hexagonal Ge1 Rh2 Y1 in P63/mmc | r2SCAN | mean atoms-in-molecules (AIM) basin volume for Y: 15.0 Å^3 | mean atoms-in-molecules (AIM) basin volume for Rh: 19.3 Å^3 | mean atoms-in-molecules (AIM) basin volume for Ge: 14.9 Å^3
KCa(CO3)2 in C2/c | r2SCAN | mean atoms-in-molecules (AIM) basin volume for K: 19.2 Å^3 | mean atoms-in-molecules (AIM) basin volume for Ca: 11.8 Å^3 | mean atoms-in-molecules (AIM) basin volume for C: 3.1 Å^3 | mean atoms-in-molecules (AIM) basin volume for O: 16.4 Å^3
Y4RuAu3 in P4/mmm | r2SCAN | mean atoms-in-molecules (AIM) basin volume for Y: 15.3 Å^3 | mean atoms-in-molecules (AIM) basin volume for Ru: 27.3 Å^3 | mean atoms-in-molecules (AIM) basin volume for Au: 29.6 Å^3
rhombohedral As2 Ca1 Cu4 in R-3m | r2SCAN | mean atoms-in-molecules (AIM) basin volume for Ca: 13.6 Å^3 | mean atoms-in-molecules (AIM) basin volume for Cu: 12.6 Å^3 | mean atoms-in-molecules (AIM) basin volume for As: 23.4 Å^3
trigonal Mo1 Se2 Te4 W2 in P3m1 | r2SCAN+rVV10 | mean atoms-in-molecules (AIM) basin volume for W: 15.7 Å^3 | mean atoms-in-molecules (AIM) basin volume for Mo: 15.7 Å^3 | mean atoms-in-molecules (AIM) basin volume for Te: 30.0 Å^3 | mean atoms-in-molecules (AIM) basin volume for Se: 27.2 Å^3
monoclinic Al9 Ir2 in P21/c | r2SCAN | mean atoms-in-molecules (AIM) basin volume for Ir: 41.0 Å^3 | mean atoms-in-molecules (AIM) basin volume for Al: 10.6 Å^3
tetragonal Ge3 La2 Mg1 Ni4 in P-4m2 | r2SCAN | mean atoms-in-molecules (AIM) basin volume for La: 21.1 Å^3 | mean atoms-in-molecules (AIM) basin volume for Mg: 6.3 Å^3 | mean atoms-in-molecules (AIM) basin volume for Ni: 16.8 Å^3 | mean atoms-in-molecules (AIM) basin volume for Ge: 19.6 Å^3
tetragonal Cd1 I6 In4 in P4/mnc | r2SCAN+rVV10 | mean atoms-in-molecules (AIM) basin volume for Cd: 18.3 Å^3 | mean atoms-in-molecules (AIM) basin volume for In: 29.3 Å^3 | mean atoms-in-molecules (AIM) basin volume for I: 42.6 Å^3
rhombohedral La2 Ni1 Rh3 in R-3m | r2SCAN | mean atoms-in-molecules (AIM) basin volume for La: 19.3 Å^3 | mean atoms-in-molecules (AIM) basin volume for Ni: 13.9 Å^3 | mean atoms-in-molecules (AIM) basin volume for Rh: 18.5 Å^3
orthorhombic Ag1 Au1 N2 Zr4 in Amm2 | r2SCAN | mean atoms-in-molecules (AIM) basin volume for Zr: 14.3 Å^3 | mean atoms-in-molecules (AIM) basin volume for Ag: 21.9 Å^3 | mean atoms-in-molecules (AIM) basin volume for Au: 25.1 Å^3 | mean atoms-in-molecules (AIM) basin volume for N: 12.3 Å^3
tetragonal Pb1 Pt2 Yb2 in P4/mbm | r2SCAN | mean atoms-in-molecules (AIM) basin volume for Yb: 15.3 Å^3 | mean atoms-in-molecules (AIM) basin volume for Pt: 26.1 Å^3 | mean atoms-in-molecules (AIM) basin volume for Pb: 28.1 Å^3
monoclinic Ag3 Ni3 O8 Pd1 in C2/m | r2SCAN+U | mean atoms-in-molecules (AIM) basin volume for Ag: 20.2 Å^3 | mean atoms-in-molecules (AIM) basin volume for Ni: 7.7 Å^3 | mean atoms-in-molecules (AIM) basin volume for Pd: 10.6 Å^3 | mean atoms-in-molecules (AIM) basin volume for O: 11.3 Å^3
tetragonal La1 P1 Ru2 Sn1 in P4/nmm | r2SCAN | mean atoms-in-molecules (AIM) basin volume for La: 20.3 Å^3 | mean atoms-in-molecules (AIM) basin volume for Ru: 18.9 Å^3 | mean atoms-in-molecules (AIM) basin volume for Sn: 19.9 Å^3 | mean atoms-in-molecules (AIM) basin volume for P: 15.9 Å^3
trigonal Cd1 Na1 Rb1 Se2 in P3m1 | r2SCAN+rVV10 | mean atoms-in-molecules (AIM) basin volume for Rb: 28.9 Å^3 | mean atoms-in-molecules (AIM) basin volume for Na: 9.3 Å^3 | mean atoms-in-molecules (AIM) basin volume for Cd: 24.4 Å^3 | mean atoms-in-molecules (AIM) basin volume for Se: 42.1 Å^3
Ag3Au12Sn in P4/mmm | r2SCAN | mean atoms-in-molecules (AIM) basin volume for Ag: 15.2 Å^3 | mean atoms-in-molecules (AIM) basin volume for Au: 18.5 Å^3 | mean atoms-in-molecules (AIM) basin volume for Sn: 17.1 Å^3
Nb2CuGa3 in P63/mmc | r2SCAN | mean atoms-in-molecules (AIM) basin volume for Nb: 16.2 Å^3 | mean atoms-in-molecules (AIM) basin volume for Cu: 13.3 Å^3 | mean atoms-in-molecules (AIM) basin volume for Ga: 14.3 Å^3
Mg3In4Ga in C2/m | r2SCAN | mean atoms-in-molecules (AIM) basin volume for Mg: 8.7 Å^3 | mean atoms-in-molecules (AIM) basin volume for In: 33.0 Å^3 | mean atoms-in-molecules (AIM) basin volume for Ga: 29.6 Å^3
tetragonal Cr1 Mn1 Ti1 V1 in P4mm | r2SCAN | mean atoms-in-molecules (AIM) basin volume for Ti: 11.4 Å^3 | mean atoms-in-molecules (AIM) basin volume for V: 11.9 Å^3 | mean atoms-in-molecules (AIM) basin volume for Cr: 15.8 Å^3 | mean atoms-in-molecules (AIM) basin volume for Mn: 16.5 Å^3
Ba3PtZn3 in C2/m | r2SCAN | mean atoms-in-molecules (AIM) basin volume for Ba: 31.9 Å^3 | mean atoms-in-molecules (AIM) basin volume for Pt: 30.6 Å^3 | mean atoms-in-molecules (AIM) basin volume for Zn: 29.2 Å^3
Ta3V3Pt2 in R32 | r2SCAN | mean atoms-in-molecules (AIM) basin volume for Ta: 15.4 Å^3 | mean atoms-in-molecules (AIM) basin volume for V: 11.0 Å^3 | mean atoms-in-molecules (AIM) basin volume for Pt: 22.8 Å^3
YAuOSe in P21 | r2SCAN | mean atoms-in-molecules (AIM) basin volume for Y: 13.7 Å^3 | mean atoms-in-molecules (AIM) basin volume for Au: 32.0 Å^3 | mean atoms-in-molecules (AIM) basin volume for O: 14.4 Å^3 | mean atoms-in-molecules (AIM) basin volume for Se: 29.1 Å^3
tetragonal Fe1 Ga1 Mn1 in I4mm | r2SCAN | mean atoms-in-molecules (AIM) basin volume for Mn: 12.3 Å^3 | mean atoms-in-molecules (AIM) basin volume for Fe: 13.0 Å^3 | mean atoms-in-molecules (AIM) basin volume for Ga: 14.7 Å^3
monoclinic Ba1 F7 Ni1 Zn1 in P21/c | r2SCAN+U | mean atoms-in-molecules (AIM) basin volume for Ba: 23.1 Å^3 | mean atoms-in-molecules (AIM) basin volume for Zn: 8.5 Å^3 | mean atoms-in-molecules (AIM) basin volume for Ni: 7.1 Å^3 | mean atoms-in-molecules (AIM) basin volume for F: 12.7 Å^3
monoclinic Ac1 La2 Te6 Tl3 in C2/m | r2SCAN+rVV10 | mean atoms-in-molecules (AIM) basin volume for Tl: 33.1 Å^3 | mean atoms-in-molecules (AIM) basin volume for La: 24.0 Å^3 | mean atoms-in-molecules (AIM) basin volume for Ac: 27.6 Å^3 | mean atoms-in-molecules (AIM) basin volume for Te: 47.1 Å^3
orthorhombic Co1 Cs2 Pt2 Se4 in Fmmm | r2SCAN+rVV10 | mean atoms-in-molecules (AIM) basin volume for Cs: 36.6 Å^3 | mean atoms-in-molecules (AIM) basin volume for Co: 14.3 Å^3 | mean atoms-in-molecules (AIM) basin volume for Pt: 23.1 Å^3 | mean atoms-in-molecules (AIM) basin volume for Se: 29.7 Å^3
monoclinic Ca3 Co2 Ga3 in C2/m | r2SCAN | mean atoms-in-molecules (AIM) basin volume for Ca: 14.9 Å^3 | mean atoms-in-molecules (AIM) basin volume for Co: 19.2 Å^3 | mean atoms-in-molecules (AIM) basin volume for Ga: 29.0 Å^3
gamma-MgH2 | r2SCAN | mean atoms-in-molecules (AIM) basin volume for Mg: 5.8 Å^3 | mean atoms-in-molecules (AIM) basin volume for H: 11.9 Å^3
orthorhombic Pt3 Rb2 Se6 U1 in Fmmm | r2SCAN+rVV10 | mean atoms-in-molecules (AIM) basin volume for Rb: 27.8 Å^3 | mean atoms-in-molecules (AIM) basin volume for Pt: 23.0 Å^3 | mean atoms-in-molecules (AIM) basin volume for U: 19.6 Å^3 | mean atoms-in-molecules (AIM) basin volume for Se: 30.3 Å^3
tetragonal Fe1 Mn1 Nb1 Ti1 in P4mm | r2SCAN | mean atoms-in-molecules (AIM) basin volume for Ti: 9.9 Å^3 | mean atoms-in-molecules (AIM) basin volume for Nb: 14.1 Å^3 | mean atoms-in-molecules (AIM) basin volume for Mn: 15.1 Å^3 | mean atoms-in-molecules (AIM) basin volume for Fe: 15.5 Å^3
orthorhombic Ag3 Ba1 in Pmmn | r2SCAN | mean atoms-in-molecules (AIM) basin volume for Ba: 30.4 Å^3 | mean atoms-in-molecules (AIM) basin volume for Ag: 26.0 Å^3
tetragonal Mn1 Pd1 Ti4 in P4/mmm | r2SCAN | mean atoms-in-molecules (AIM) basin volume for Ti: 13.3 Å^3 | mean atoms-in-molecules (AIM) basin volume for Mn: 18.5 Å^3 | mean atoms-in-molecules (AIM) basin volume for Pd: 22.0 Å^3
monoclinic Ca3 Ge4 La2 in P21/c | r2SCAN | mean atoms-in-molecules (AIM) basin volume for Ca: 14.8 Å^3 | mean atoms-in-molecules (AIM) basin volume for La: 26.0 Å^3 | mean atoms-in-molecules (AIM) basin volume for Ge: 35.9 Å^3